Computed values

* tantalum(III) nitride in P-62m, #189, ε-phase structure: DFT (r2SCAN) net Bader charge of N on the site with 5 Ta nearest neighbors -1.69 e, net Bader charge of Ta on the site with 6 N nearest neighbors 1.89 e, net Bader charge of Ta on the site with 3 N nearest neighbors 1.28 e